DFT results

α-cristobalite SiO2(101) with 4.9 single silanols per nm², reaction O-AlEt2* + H2O → O-AlEt(OH)* + C2H6 (co-reactant's ligand exchange; following O-H* + AlEt3 → O-AlEt2* + C2H6; the grafted Al is bonded to one O and one OH of the surface), 1.63 nm² cell by ωB97M-V//r²SCAN+rVV10 with a CCSD(T) cluster correction (remark: r2SCAN+rVV10 missed its lab check on barriers) => activation energy from the adsorbed state 0.97 eV, E_TS relative to separated reactants 0.02 eV, E_b,rev referenced to the adsorbed products 1.34 eV
dimer-reconstructed Si(100)-(2×1) surface with each dimer atom capped by one H, etch step (*O)(*Si)(*SiH)SiH + H(g) → (*O)(*Si)SiH2 + *SiH• (H• breaking the Si-Si dimer bond; O inserted in one of its back bonds), 1.18 nm² surface cell by r²SCAN+rVV10 (remark: this method missed its lab check on barriers; no saddle was found; semilocal DFT tends to lower or remove radicals' barriers) => activation energy referenced to the starting configuration of the path 0.00 eV